{"compound": "asymmetric coincidence boundary in fcc Rh (Σ27, 35.4°, (1 -4 1)∥(-11 -4 5)) with an C interstitial", "system": "rank 3 among 129 sites, lowest MLIP energy first, solute density 1.09 nm⁻²", "method": "r²SCAN", "shortest C-Rh distance [Å]": 1.95, "Bader charge of the C solute [e]": -0.55, "Voronoi volume of the C solute [Å³]": 9.7}